DFT results

Task: estimate the r2SCANh result for La8PdTa6MoO32 in #1.
Answer: theoretical least direct gap 2.65 eV, theoretical band gap with spin-orbit coupling 2.55 eV, density 7.43 g/cm³ and energy above competing phases 29 meV/atom

Q: What does hybrid DFT (HSE06) give for Bi12SiO20 in I23?
A: The theoretical least direct gap is 3.92 eV.

Q: What does hybrid DFT (HSE06) give for Ba4Ge5Si3O20 in P1?
A: The theoretical least direct gap is 5.57 eV, the density is 4.23 g/cm³ and the energy above competing phases is 26 meV/atom.

Q: What does hybrid DFT (HSE06) give for pyrochlore cadmium pyrotantalate?
A: The theoretical least direct gap is 4.09 eV.

Q: What does hybrid DFT (HSE06) give for the calcium vanadium oxide Ca4V2O9 in #14?
A: The theoretical least direct gap is 4.21 eV.

Task: estimate the hybrid DFT (HSE06) result for Al3VO6 in R3.
Answer: theoretical least direct gap 3.41 eV, density 4.26 g/cm³ and energy above competing phases 28 meV/atom

Q: What does r2SCAN+rVV10 give for CuPF6 in R-3?
A: The theoretical least direct gap is 1.61 eV.

Q: What does hybrid DFT (HSE06) give for Nd3AsTe3 in #161 (remark: 4f levels left out)?
A: The theoretical least direct gap is 1.19 eV and the theoretical band gap with spin-orbit coupling is 1.00 eV.